Simulation summary

Zn3In (space group #63); v2-sregTM; computed bandgap energy: 0.00 eV
rubidium nickel tribromide (RbNiBr3) (space group #194), (11-20) surface, film thickness 7.2 Å; HSEsol (remark: not the ground state); computed bandgap energy: 3.38 eV